Computed values

Hf2Pd9Pt (No. 123) by DFT (r2SCAN) → real part of the relative permittivity at 633 nm 11, imaginary part of the dielectric function at 633 nm 31
Mn3CrTe4 (No. 164) by DFT (r2SCAN) → real part of the relative permittivity at 633 nm 12, imaginary part of the dielectric function at 633 nm 9.0
Y2Mg3Al2 (No. 65) by DFT (r2SCAN) → real part of the relative permittivity at 633 nm -9.9, imaginary part of the dielectric function at 633 nm 17
Tb4Sb3 (No. 220) by r2SCAN+rVV10 → real part of the relative permittivity at 633 nm 2.2, imaginary part of the dielectric function at 633 nm 11
LaYAgZn (No. 216) by DFT (r2SCAN) → real part of the relative permittivity at 633 nm -3.1, imaginary part of the dielectric function at 633 nm 12
Ti5NbSn2 (P-4m2) by DFT (r2SCAN) → real part of the relative permittivity at 633 nm -1.1, imaginary part of the dielectric function at 633 nm 23
Heusler Ru2TaAl (Fm-3m) by DFT (r2SCAN) → real part of the relative permittivity at 633 nm 25, imaginary part of the dielectric function at 633 nm 20
BaPd3Sn2 (P6/mmm) by DFT (r2SCAN) → real part of the relative permittivity at 633 nm -5.2, imaginary part of the dielectric function at 633 nm 14